crystal, case, theory, remark, ΔE_r (each adsorbed species calculated separately) [eV]
SiBr3N(CH3)2* → N(CH3)2* + SiBr3* on Si-terminated tetragonal MoSi2(112), -, rev-vdW-DF2, not checked against measurements, -0.97
reaction Ru(EtCp)* + H* → Ru* + EtCpH* on Ru(0001), EtCpH: 1-ethylcyclopentadiene, rev-vdW-DF2, this method puts whole depositions too far uphill, 0.73